Calculated properties

Within r2SCAN, CrFeB8 (P2/m) is found to have an avg. distance from Fe to its 12 NNs of 2.139 Å and an avg. distance from Cr to its 12 NNs of 2.162 Å.